At the r2SCAN+rVV10 level, one HF molecule on free-standing monolayer 1H-WS2 with two S vacancies, one in each face and as close as they can be (in its physisorption well) (remark: the molecule can also react with the sheet) shows a center-of-mass distance from the midplane of the sheet of 3.32 Å, an in-plane radial distance r of the center of mass from the defect center of 0.01 Å, an angle between the line from the molecule's F to its H and the normal that points away from the sheet of 180 degrees, an atoms-in-molecules (AIM) net charge of the molecule of -0.09 e, a minimum molecule–sheet distance d(H_mol–W_sheet) of 2.92 Å and a F-H bond length in the molecule of 0.946 Å. At the r2SCAN level, a free-standing [100] nanowire (d = 1.35 nm) of copper in #225 (45 atoms per repeat) shows a g(EF), electronic density of states per atom at the Fermi level of 0.279 states/(eV atom). At the LAK on r2SCAN geometries level, 4H-SiC:P (P63mc, [P] = 1.3×10²¹ cm⁻³, 2.78% of Si sites) (periodic array of neutral dopants, site beside 4 C (quasi-cubic), at the undoped r2SCAN lattice, site symmetry 3m, no spin-orbit coupling) (remark: not checked against measurements; another form is close in energy, and other methods may prefer it) shows a ΔE of the lowest split CBM level (doped minus undoped) of -0.100 eV, a fraction of conduction-band-edge spectral weight in the lowest of the split levels of 87 %, a doping-induced shift of the second-lowest level of the split conduction band edge of 0.040 eV and a CB-edge spectral weight in the 2nd-lowest split level of 11 %. At the LAK on r2SCAN geometries level, an H atom (neighbours Zn at 1.69 Å (which has 4 O), In at 2.18 Å (5 O); nearest O at 2.27 and 2.44 Å) with the most spin in its sphere at interstitial H (charge 0; as H on metal; nearest metals Zn at 1.7 Å, In at 2.2 Å, Zn at 2.5 Å, Ga at 2.8 Å and In at 3.1 Å) in low-density amorphous structure of InGaZnO4 at 5.24 grams per cubic centimetre (remark: a learned potential made the glass; the structure isn't a minimum in HSE06; this form is never the stable one in HSE06) shows a Ns↑ − Ns↓ in the atom's PAW sphere of 0.180 electrons. At the PBEsol level, perovskite CaTiO3 with 2 Y for Ca and 2 Al for Ti in 8 formula units (one quasi-random cell, stress-free, space group P1, pseudocubic axes a ≤ b ≤ c) (remark: not checked against measurements; the perovskite cell's tilts and polarity may come from its cation order) shows an average M–X–M angle between connected octahedra of 152.9 ° and a max. cell-angle deviation from 90° of 1.3 °. At the PBEsol ΔSCF on r2SCAN+rVV10 geometries level, a C atom (in C5H7O2; bonded to 3 H and C; one of 2 alike) of reacted acetylacetone (enol) (split into C5H7O2 (on Zr) and H (on O)) on bare monoclinic ZrO2(-111) (coverage 0.75 per nm²) (remark: its lab check passed, but had no case like this; other products may be lower) shows a C 1s core ionization energy (relative to the vacuum level of the surface with no adsorbate, calibrated using one experimental peak) of 290.10 eV. At the transition-state theory on optB88-vdW//r2SCAN+rVV10 level, the reaction Ru(dmbd)(CO)3 → C9H9O3Ru* + H* (by C-H scission; Ru(dmbd)(CO)3 = tricarbonyl(2,3-dimethylbutadiene)ruthenium) at a full inhibitor layer of 3-hexyne (bound by hexyne → C6H9* + ½ H2; 3.2 per nm²), less one molecule per cell, on Ru (0001), bare (1.57 nm² cell, gas at 10 Pa) (remark: not checked against measurements; a product has no bond to the surface, and might desorb; with estimated vibrations) shows a log10 of the rate constant of the reverse reaction in s⁻¹ at 250 °C of 10.5. At the rev-vdW-DF2 level, Cl_Se point defect in suspended monolayer 1T-HfSe2 (remark: depends on the cell's size; a lower bound, as the guest's own compounds aren't counted; not checked against measurements) shows a neutral defect formation energy (Hf-rich, Cl from Cl2 gas) of -2.67 eV and a neutral defect formation energy (Se-rich, Cl from Cl2 gas) of -0.75 eV. At the r2SCAN+rVV10 level, a gain peak (mostly the Si-H stretch of SiH2 bonded to two O) in the infrared difference spectrum (after less before, reacting groups only, field normal to the surface, 20 cm-1 line width) of the step O-H* + O-SiH3* → (O)2SiH2* + H2 (earlier: SiH3(NiPr2) binds at O-H and loses NiPr2 as HNiPr2) on amorphous SiO2 with 4.1 OH/nm² (1.5 nm² cell) (remark: not checked against measurements; one small patch, and a learned potential made the glass; the product may have lower forms) shows a ΔIIR gained per cell (equal-height single line) of 72 km/mol. At the r2SCAN ΔSCF level, a Ti atom (bonded to 1 C at 2.03 Å and 5 N at 2.06 to 2.25 Å; bonded to the added C; in the electrode's outer plane) at C on O's site (2.2 Å into the monoclinic HfO2(010) from the electrode's outer plane) in a stack of TiN(001)/m-HfO2(010)/TiN(001) stack (remark: atoms' shifts narrowly missed their lab check; one small model of the interface; the stack has a lower, rebuilt form; includes a wider rearrangement of the stack) shows a Ti 2p3/2 CEBE (zero at EF, scale calibrated to one measured line) of 455.40 eV and a shift in the titanium 2p binding energy from its average in the interior of the electrode in the structure without the defect of 0.31 eV. At the r2SCAN level, silicon carbide in #186 (4H polytype, in shear on (11-22) along [11-2-3], other stresses relaxed) shows a deformation energy (21% strain in shear) of 296.3 meV atom⁻¹, a deformation energy (24.5% strain in shear) of 404.4 meV atom⁻¹, a deformation energy (28% strain in shear) of 526.9 meV atom⁻¹, a deformation energy (29.8% strain in shear) of 596.6 meV atom⁻¹, a deformation energy (31.5% strain in shear) of 667.1 meV atom⁻¹ and a deformation energy (33.2% strain in shear) of 744.7 meV atom⁻¹. At the r2SCAN+rVV10//rev-vdW-DF2 level, Cu–Cl bond cleavage in adsorbed CuCl, leaving Cu* and Cl*, on θ-CuAl2(001) with Al termination (remark: the same calculation in rev-vdW-DF2 missed its lab check; the surface itself rearranges; no saddle, as the path falls straight to the products) shows a proposed-path barrier height above the adsorbed initial state of 0.01 eV and a highest energy on the proposed pathway, relative to the vapor-phase reactant of -3.64 eV. At the rev-vdW-DF2 level, cyclo[C(CH3)CH2CH2CH2CH2] adsorbed on Si-terminated ZrSi2(021) (axes c < a < b) shows a net Bader charge of the adsorbate of -0.66 e, a ΔΦ upon adsorption (1 adsorbate per 0.92 nm²) of -0.72 eV and a largest harmonic frequency of the adsorbed species of 3005 cm⁻¹. At the CCSD(T)//ωB97X-D3(BJ) level, gaseous Te(tBu)2 (name: bis(tert-butyl)tellurium) (remark: not checked against measurements) shows a first vertical ionization energy of 7.42 eV and an adiabatic ionisation energy of 7.35 eV. At the PBEsol level, the step edge parallel to [011] between (100) terraces of iridium in #225 (unreconstructed, one layer high, from the vicinal (5 -1 1) surface with terraces 6.8 Å wide) (remark: such dipoles came out smaller than the few measured ones) shows an electric dipole moment of one repeat length of step (positive for work function change ΔΦ < 0) of 0.120 D. At the scalar-relativistic PBE0 level, an isolated neutral Cs–Pb atom pair (lowest electronic state found, relative to the separate atoms) (remark: not checked against measurements; lacks spin-orbit coupling, which matters here) shows an interatomic potential at 2 Å of 10.08 eV, an interatomic potential at 2.2 Å of 4.821 eV, an interatomic potential at 2.4 Å of 2.111 eV, an interatomic potential at 2.6 Å of 0.702 eV, an interatomic potential at 2.8 Å of -0.392 eV and an interatomic potential at 3 Å of -0.994 eV.